Q: What does RPBE//rev-vdW-DF2 give for Al(CH3)2 adsorbed on Al-terminated γ-TiAl(110) precovered with 10.2 CH3 per nm² (slab area 1.37 × 10⁻¹⁴ cm² per cell) (remark: the same calculation in rev-vdW-DF2 missed its lab check on clean surfaces; the surface itself rearranges; a bond is so stretched that an adsorbate may be little more than its pieces; the layer rearranges into a higher form than its reference, and a lower one may exist; an adsorbed state may be short-lived; the layer has a lower arrangement that the search missed; may include a further rebuilding of the surface)?
A: The formation energy, ΔE_form, using solid Al, CH4 gas and H2 gas as references is 3.54 eV and the change in adsorbate binding energy from the clean surface (positive = weakened, negative = strengthened) is 2.42 eV.

Q: What does rev-vdW-DF2 give for the surface reaction MoO2Br_ads → MoO2_ads + Br_ads on tetragonal MoSi2(110) terminated by both Mo and Si atoms (remark: this method puts whole depositions too far uphill)?
A: The reaction energy at infinite separation of the adsorbed species is 0.09 eV.

Task: estimate the PBE0-D3(BJ) on r2SCAN+rVV10 geometries result for the reaction Ca-O + H2 → Ca-H + H-O of one molecule with one Ca-O bond in CaMgSi2O6 in the amorphous state (at one 2.45 Å bond picked for a low product, with the attacked Ca bonded to 5 O, and the leaving O to 1 Si, 1 Mg and 1 Ca at angles of 98° and 137° to the bond) (remark: not checked against measurements; a learned potential made the glass; other bonds change too; the search is unsure in glasses with a metal).
Answer: energy of the pre-reaction complex relative to the gas-phase molecule and the bare glass 0.17 eV

Q: What does LAK on r2SCAN geometries give for Ga-doped Zn2SnO4 (P4122), 6.25% Ga_Zn, 1.5×10²¹ cm⁻³ (periodic neutral impurity centers of point group 2, first coordination shell of 6 O, pristine r2SCAN lattice vectors, non-SOC calculation) (remark: not checked against measurements; another form is close in energy, and other methods may prefer it)?
A: The relative band velocity at E_F (doped/undoped, with the dopant-array band-folding correction) is 1, the Bloch character of the unfolded band at the Fermi energy is 99 %, the Ga contribution to the band at the Fermi level is 1.9 % and the fraction of the band on the replaced host atom prior to doping, at the Fermi surface is 1.1 %.